First-principles data

Crystal, Space group, System, Theory, Remark, Result
ScB4, "P4/mbm, #127", "(111) face, top layer a half layer of Sc, then 2 B", r2SCAN meta-GGA, -, work function 3.72 eV
Ba2ZnS3, Pnma, "(101) surface, ending in Ba over 2 S and BaS", r²SCAN+rVV10, -, surface energy 0.69 J/m2
C14H16N2O8Zn, "P-1, #2", -, r²SCAN+rVV10, -, exfoliation energy 27.6 meV/Å²; exfoliation energy 46 meV/atom; layer ionisation energy 5.07 eV; layer electron affinity 3.00 eV
L21 GaMnRu2, -, "neutral Ru vacancy (V_Ru), Ru-rich conditions", r2SCAN meta-GGA, -, formation energy 1.71 eV
Sr3P14, "P21/c, #14", "Sr vacancy (V_Sr), Wyckoff position 4e at (0.2, 0.16, 0.39)", r²SCAN with HSE06 band edges, further charges may be stable, emission width at 300 K (electron capture at charge +2) 0.42 eV
InCd2AgS4, "I-42m, #121", "(110) face, top layer Cd2S2, then AgInS2, from the bulk band edges", r²SCAN+rVV10, -, electron affinity 5.02 eV
MgZn7Se8, F-43m, "Se vacancy, site 16e at 0.63 0.63 0.63, in the growth that favours it most", r²SCAN with HSE06 band edges, further charges may be stable, formation energy with Fermi level in mid gap 1.74 eV
Co9Se8, Fm-3m, -, r2SCAN meta-GGA, -, nearest neighbours (Co–Se) 2.31 Å